Calculated properties

crystal, space group, case, theory, remark, result
Cu3Ca2O5, Cmmm, -, Boltzmann equation in r2SCAN+U, without scattering by spins, "lattice thermal conductivity anisotropy κ_max/κ_min at 300 K (r2SCAN+U, BTE) 1.49; lowest directional κ_L at 300 K (r2SCAN+U, phonon BTE) 5.26 W/(m·K); isotropically averaged lattice contribution to the thermal conductivity at 300 K (DFT+U, r2SCAN functional) 6.30 W/(m·K)"
Ta4Ge4As3Se, P4mm, -, r²SCAN, -, calculated energy band gap 0.00 eV
TiNb4O5, P4/mmm, spin-orbit: if heavy, r2SCAN with the coupling to phonons, -, "r2SCAN electronic specific heat coefficient γ, including any spin-orbit correction 9.79 mJ/(mol K²)"
Nb3Ta3Ce2Se6S6, P-62m, -, HSE, -, calculated energy band gap 0.64 eV